First-principles data

Au(001) on VB(101) (CrB structure) by r2SCAN+rVV10 → work of interfacial separation per unit area 2.89 J/m2, effective work of adhesion min(W_sep, 2γ_metal) 2.79 J/m2, Young contact angle θY 0 degrees, interlayer distance at the interface 1.76 Å
Ru(0001)/Li2O(111) (antifluorite type) by r2SCAN+rVV10 (remark: this method failed a lab check: a work of adhesion's change between two substrates) → work of interfacial separation per unit area 0.68 J/m2, effective work of adhesion min(W_sep, 2γ_metal) 0.68 J/m2, Young contact angle θY 142 degrees